DFT results

With r²SCAN-D4//ωB97X-D3(BJ), we obtain for the gas-phase electron-impact dissociative ionization Ru(CO)₅ + e⁻ → CO⁺ + Ru(CO)₄ + 2e⁻ (remark: not checked against measurements) a thermochemical threshold energy at 0 K of 15.33 eV.
Calculations on (CH₃)₂NNH₂* → CH₃N(CH₂)NH₂* + H* on Cu(111) with harmonic transition-state theory on r²SCAN+rVV10//rev-vdW-DF2 (remark: the same calculation in rev-vdW-DF2 missed its lab check on barriers) yield a log10 of the forward rate constant in s⁻¹ (200 °C) of 2.1, a log10 of the forward rate constant in s⁻¹ (300 °C) of 4.1, a log10 of the forward rate constant in s⁻¹ (400 °C) of 5.4, a log10 of the backward rate constant in s⁻¹ (300 °C, per site at unit coverages) of 7.2 and a log10 of the reaction probability per collision from the gas (300 °C) of -3.6.
With HSE06 on r²SCAN+rVV10 geometries, we obtain for monolayer GeS in the SnS structure (at +4% strain along the armchair axis with the other axis held, relaxed from a polar start) (remark: not checked against measurements) a valence band maximum relative to the vacuum above (at Γ) of -5.637 eV and a conduction band minimum relative to the vacuum above (at 0.75 of the way from Γ to Y) of -3.135 eV.
Calculations on SiH₃(ads) on N(CH₃)₂-precovered Mo(110) with a N(CH₃)₂ areal density of 4.5 × 10^14 cm⁻² (1.12 nm² cell) with rev-vdW-DF2 (remark: the layer rearranges into a higher form than its reference, and a lower one may exist) yield a shortest bond from adsorbate Si to surface Mo of 2.44 Å, a shortest bond from adsorbate H to surface Mo of 1.84 Å and a longest Si-H bond length within the adsorbate of 1.78 Å.
Calculations on Ti(CH2)(CH3)Cp2 adsorbed on Al-terminated Al3Ti(110) with rev-vdW-DF2 yield a shortest bond from adsorbate C to surface Al of 2.02 Å, a longest Ti-C bond length within the adsorbate of 2.41 Å and a longest C-C bond length within the adsorbate of 1.43 Å.
With transition-state theory on optB88-vdW//r²SCAN+rVV10, we obtain for tetrakis(ethylmethylamido)hafnium adsorbed on a full inhibitor layer of butanethiol (bound by BuSH → C4H9S* + ½ H2; 5.7 per nm²) on clean Ru(0001) (1.57 nm² cell, gas at 10 Pa) (remark: not checked against measurements; with estimated vibrations) a log10 of the equilibrium fractional coverage by the intact molecule, ignoring reactions (250 °C) of -8.7.
Calculations on bond scission in Mo(HCl)(NH₂)Cl* to give Mo(NH₂)Cl* and HCl* on a β-Mo₂N(001) slab terminated by Mo and N atoms with harmonic transition-state theory on RPBE//rev-vdW-DF2 (remark: the program warned about an electronic state; only an estimate, as no saddle converged) yield a log10 of the backward rate constant in s⁻¹ (300 °C, per site at unit coverages) of 12.2.
Calculations on a 4-atom Sb cluster on bare AlN(10-10) (unreacted with the surface) with HSE06+D3(BJ)//r²SCAN+rVV10 (remark: the same calculation in r2SCAN+rVV10 missed its lab check) yield an energy of the heaped or upright form less the flat-lying form of 1.72 eV.
Calculations on a surface Al atom (bonded to F and 2 O, and to F of the adsorbate; 1.0 Å below the adsorbate-free surface's top heavy atom) beside intact adsorbed SiF4 on a-Al₂O₃ with F coverage of 7.2 nm⁻² (coverage 0.90 per nm²) with PBEsol ΔSCF on r²SCAN+rVV10 geometries (remark: its lab check passed, but had no case like this; one small patch, and a learned potential made the glass; the surface is metastable, as it has a lower form; its calibration, in a metal, may not carry over; at best metastable, as a reacted form is lower; a bond of the surface opens) yield a core-level Al 2p3/2 binding energy (from the vacuum level of the adsorbate-free surface, calibrated to one measured line) of 81.23 eV.
Calculations on O interstitial in amorphous In-Ga-Zn-O (In:Ga:Zn = 5:1:3) (at a site where it rests at charge 0 as a peroxide ion, with O bonded to Zn at 2.03 Å, In at 2.18 Å, In at 2.65 Å, and O bonded to In at 2.10 Å, In at 2.16 Å) with DFT (r2SCAN) (remark: a learned potential made the glass; not checked against measurements, and a related check on crystals missed; a single hole may be bound too weakly; one site in one model) yield a transition level below conduction band (0/-1) of 0.55 eV, a transition level below conduction band (-1/-2) of 0.47 eV, a transition level above valence band (0/-1) of 0.64 eV and a transition level above valence band (-1/-2) of 0.72 eV.
Calculations on polar orthorhombic (Pca21) Hf0.5Zr0.5O2 with Zn on 3.12% of the cation sites and compensating vacancies on 1.56% of the O sites ((111) film at -2% biaxial strain, one quasi-random Zr16Hf15ZnO63 cell) with DFT-PBEsol (remark: not checked against measurements) yield a lattice constant a of 5.194 Å, a lattice constant b of 5.005 Å and a lattice constant c of 5.037 Å.
With HSE06-D3(BJ) on r²SCAN+rVV10 geometries, we obtain for one He atom on free-standing monolayer h-BN with a four-atom hole (one N and its three neighbours) whose 6 rim atoms each carry one H (in its physisorption well) a calculated gap between the filled and empty levels at Γ (in a periodic sheet of 74 atoms) of 5.57 eV.
With ωB97M-V//ωB97X-D3(BJ), we obtain for the gas-phase dissociation AlH2(NHMe) → AlH2 + NHMe (remark: not checked against measurements) a bond dissociation energy at 0 K of 4.39 eV.
With RPBE//rev-vdW-DF2, we obtain for the reaction Ni(Me-amd)2* + H* → Ni(Me-amd)* + HMe-amd* on Ni-terminated δ-Ni2Si(100) (axes b < a < c) (HMe-amd: N,N'-dimethylacetamidine, Me-amd: N,N'-dimethylacetamidinate) (remark: the saddle is only one stage's, and another may be higher; the barrier may be far too high, as the path may not begin at the reactant's lowest pose; DFT didn't follow the whole path) an activation barrier from the separately adsorbed reactants of 0.76 eV.
Calculations on a two-atom system of uncharged Re and Bi in free space (lowest electronic state found, relative to the separate atoms) with scalar-relativistic ωB97M-V (remark: not checked against measurements) yield an interaction energy (1 Å apart) of 368.0 eV and an interaction energy (1.1 Å apart) of 237.3 eV.
Calculations on the gas-phase reaction Ti(NMe2)3(OiPr) → Ti(NMe2)2(OiPr) + NMe2 with a collision-limit estimate on ωB97M(2)//PBE0-D3(BJ) (remark: not checked against measurements) yield a log10 of an upper bound on the high-pressure rate constant in s⁻¹ (200 °C) of -16.4, a log10 of an upper bound on the high-pressure rate constant in s⁻¹ (300 °C) of -10.0 and a log10 of an upper bound on the high-pressure rate constant in s⁻¹ (400 °C) of -5.5.
Calculations on the P_Si–Hᵢ center in β-Si₃N₄ [P6₃/m] (net spin 0 μB at charge +2 and 1 μB at charge +1, in a metastable form at charge +2) with HISS (remark: it has rearranged away from the named sites; one charge is never the lowest (negative U); the pair isn't bound at some charges) yield a mass-weighted displacement ΔQ between the charge states (+2/+1) of 1.89 amu^½ Å and a largest displacement of an atom between the charge states (+2/+1) of 1.17 Å.
Calculations on CH₃CCH₃* → CH₃CCH₂* + H* on W(110) with r²SCAN+rVV10//rev-vdW-DF2 (remark: not checked against measurements) yield a reaction energy (each species adsorbed separately) of -1.30 eV.
With DFT-PBEsol, we obtain for TiO₂:Ba,Ta (rutile, 1 Ba_Ti + 2 Ta_Ti in 16 f.u.) (lowest arrangement found, stress-free, space group P1, the ideal rutile cell's axes a ≤ b) (remark: not checked against measurements; the rutile cell is partly reconstructed; the rutile cell can't hold a distortion that may lower it; the cell is polar, so this may be a frozen ferroelectric's response; undoped rutile TiO2 comes out much too soft; includes local shifts around the defects) an ionic polarization from formal charges of 28.5 μC/cm².
Calculations on a Zn atom (with a share of the trapped electrons; neighbours O at 1.96, 2.00 and 2.18 Å; nearest metal Zn at 2.55 Å; 4.4 Å from the defect) at an O vacancy holding one H (charge -1; as H on metal; the missing O was bonded to 1 In, 2 Ga and 1 Zn; nearest metals Ga at 1.8 Å, Ga at 2.1 Å, In at 2.3 Å, Zn at 2.4 Å and In at 3.7 Å) in amorphous InGaZnO4 with LAK ΔSCF on r²SCAN geometries (remark: not checked against measurements; a learned potential made the glass; metals trap two of the electrons, and in HSE06 such forms are almost never as stable as charge +1; without the cell's charged background, about 0.2 eV higher per unit of positive charge) yield a core-level Zn 2p binding-energy shift (relative to its element's mean in the defect-free film) of -0.08 eV.
Calculations on the gas-phase insertion CuCl + SiF2 → Cu(SiClF2) with ωB97M-V//ωB97X-D3(BJ) (remark: this method missed its lab check on transition metals' reaction enthalpies) yield a reaction enthalpy at 298 K of -165.4 kJ/mol, a Gibbs energy of reaction at 100 °C and 1 bar of -110.0 kJ/mol, a Gibbs energy of reaction at 200 °C and 1 bar of -95.1 kJ/mol, a Gibbs energy of reaction at 300 °C and 1 bar of -80.3 kJ/mol and a Gibbs energy of reaction at 400 °C and 1 bar of -65.7 kJ/mol.
With LAK on r²SCAN geometries, we obtain for an O atom (neighbours Zn at 2.02 Å (which has 4 O), Zn at 2.07 Å (4 O), In at 2.16 Å (4 O), In at 2.19 Å (5 O); 2.82 Å from the defect) at an O vacancy (charge +1; the missing O was bonded to 2 In and 2 Zn; nearest metals In at 2.0 Å, Zn at 2.2 Å, Zn at 2.6 Å, In at 3.2 Å and In at 3.5 Å) in amorphous indium gallium zinc oxide with an atomic ratio of In:Ga:Zn = 4:2:3 (remark: a learned potential made the glass; it may ionize in a larger cell; this form is never the stable one in HSE06) a net s spin on the atom (in its PAW sphere) of 0.011 electrons and a net p spin on the atom (in its PAW sphere) of 0.064 electrons.
With LAK on r²SCAN geometries, we obtain for InP (F-43m) with Se on 3.7% of the P sites (7.3×10²⁰ cm⁻³) (periodic array of neutral dopants, at the undoped r2SCAN+rVV10 lattice, no spin-orbit coupling) (remark: not checked against measurements) a shift of the valence band edge on doping (aligned at the host's cores) of -0.062 eV, a spectral weight kept by the valence band edge of 98 %, a share of the valence band edge on Se of 1.5 %, a shift of the conduction band edge on doping (aligned at the host's cores) of -0.106 eV, a spectral weight kept by the conduction band edge of 96 % and a share of the conduction band edge on Se of 2.6 %.
With HSE06//r²SCAN+rVV10, we obtain for initially bare monoclinic HfO2(-111), after replacing 10.7 O per nm² by 2 F each (1.31 nm² cell) (remark: a rebuilt layer, which a real surface needn't reach) a highest occupied level of the slab (relative to vacuum) of -9.74 eV and a lowest unoccupied level of the slab (relative to vacuum) of -4.13 eV.